According to DFT-r2SCAN, BN in P6_3/mmc has a crystal density of 2.21 g/cm3, a ΔE vs. competing phases of -1241 meV/atom and a cohesive energy of 6.87 eV per atom. As measured, it has a density of 2.25 g/cm³ (graphite-like, crystal specific gravity) and a cohesive energy of 6.6 eV per atom (hexagonal).